[r2SCAN] BiSCl in P-3m1: ε∞ (r2SCAN) = 6.49
[r2SCAN] YAgSe2 in Pnma: ε∞ (r2SCAN) = 7.20
[r2SCAN] CuHgIO6 in C2/m: ε∞ (r2SCAN) = 4.59
[r2SCAN] CaNiF6 in R-3: ε∞ (r2SCAN) = 2.71